Crystal & Symmetry & Case & Method & Result & measured \\
\hline
Mg$_{6}$Mo$_{2}$O$_{9}$ & P$\bar{3}$1m & transition: Néel & HSE06 fit to orders & mean-field Néel temperature by the fit to orders in HSE06 2209 K; Curie-Weiss temperature by the fit to orders in HSE06 -2318 K; magnon bandwidth by the fit to orders in HSE06 376 meV; magnon speed by the fit to orders in HSE06 120.7 km/s & - \\
CuGaVO5 & Pnma & transition: Néel & HSE06 fit to orders & mean-field Néel temperature by the fit to orders in HSE06 30 K; Curie-Weiss temperature by the fit to orders in HSE06 -28 K; magnon bandwidth by the fit to orders in HSE06 16 meV; magnon speed by the fit to orders in HSE06 7.5 km/s & - \\
NiFeHTeO$_{6}$ & P2$_{1}$ & transition: Néel & HSE06 fit to orders & mean-field Néel temperature by the fit to orders in HSE06 277 K; Curie-Weiss temperature by the fit to orders in HSE06 -255 K; magnon bandwidth by the fit to orders in HSE06 30 meV; magnon speed by the fit to orders in HSE06 7.7 km/s & - \\
Ba$_{2}$Fe$_{3}$O$_{6}$(O$_{2}$) & I222 & transition: Néel & HSE06 fit to orders & mean-field Néel temperature by the fit to orders in HSE06 1271 K; Curie-Weiss temperature by the fit to orders in HSE06 -1478 K; magnon bandwidth by the fit to orders in HSE06 150 meV; magnon speed by the fit to orders in HSE06 41.2 km/s & - \\
Ni6O5F2 & R-3m & transition: Néel & HSE06 fit to orders & mean-field Néel temperature by the fit to orders in HSE06 419 K; Curie-Weiss temperature by the fit to orders in HSE06 -318 K; magnon bandwidth by the fit to orders in HSE06 127 meV; magnon speed by the fit to orders in HSE06 27.1 km/s & - \\
Cu$_{4}$Fe$_{2}$O$_{5}$ & C2 & transition: Néel & HSE06 fit to orders & mean-field Néel temperature by the fit to orders in HSE06 1021 K; Curie-Weiss temperature by the fit to orders in HSE06 -1322 K & - \\
CuMn$_{2}$O$_{4}$ & P2$_{1}$/c & transition: Néel & HSE06 fit to orders & mean-field Néel temperature by the fit to orders in HSE06 220 K; Curie-Weiss temperature by the fit to orders in HSE06 -266 K & CuMn2O4 (Fd-3m): Curie-Weiss temperature = -284 K \\
LiNbO3-type FeInO$_{3}$ & R3c & transition: Néel & HSE06 fit to orders & mean-field Néel temperature by the fit to orders in HSE06 568 K; Curie-Weiss temperature by the fit to orders in HSE06 -611 K; magnon bandwidth by the fit to orders in HSE06 59 meV; magnon speed by the fit to orders in HSE06 20.9 km/s & - \\
Ba$_{2}$Ni$_{2}$O$_{5}$ & R32 & transition: Néel & HSE06 fit to orders & mean-field Néel temperature by the fit to orders in HSE06 328 K; Curie-Weiss temperature by the fit to orders in HSE06 -305 K; magnon bandwidth by the fit to orders in HSE06 58 meV; magnon speed by the fit to orders in HSE06 19.9 km/s & - \\
La$_{2}$CuO$_{4}$ & Cmce & transition: Néel & HSE06 fit to orders & mean-field Néel temperature by the fit to orders in HSE06 588 K; Curie-Weiss temperature by the fit to orders in HSE06 -713 K; magnon bandwidth by the fit to orders in HSE06 315 meV; magnon speed by the fit to orders in HSE06 120.6 km/s & - \\
FeVO$_{4}$ & Cc & transition: Néel & HSE06 fit to orders & mean-field Néel temperature by the fit to orders in HSE06 410 K; Curie-Weiss temperature by the fit to orders in HSE06 -475 K; magnon bandwidth by the fit to orders in HSE06 44 meV; magnon speed by the fit to orders in HSE06 16.7 km/s & - \\